DFT results

According to RPA@r²SCAN, L11 PdPt has a heat of formation of -0.08 eV atom⁻¹.
According to GGA-PBEsol, TiCu2BaO3Se in P1 has an elastic-constant Debye temperature T_D of 223.0 K.